Computed values

Q: What does r2SCAN+rVV10 give for a short-circuited IrO2(100)/Hf0.5Zr0.5O2(001)/IrO2(100) capacitor with a polar Pca2_1 film and O-terminated electrodes (8 cation planes thick, ordered alloy, rutile IrO2 strained to fit the film, abrupt single-domain model, polarization counted from cubic fluorite, with 1/2 O removed for each outermost cation at its top interface, polarized toward the top interface, at the interface that the polarization points toward) (remark: not checked against measurements; an electrode reconstructed; the film became distorted at an interface; the film reconstructed here)?
A: The areal density of contacts from the film's Hf to the electrode's O is 6.3 per nm², the shortest length of contacts from the film's Hf to the electrode's O is 2.06 Å, the mean length of contacts from the film's Hf to the electrode's O is 2.16 Å, the areal density of contacts from the film's Hf to the electrode's Ir is 8.8 per nm², the shortest length of contacts from the film's Hf to the electrode's Ir is 2.62 Å and the mean length of contacts from the film's Hf to the electrode's Ir is 3.15 Å.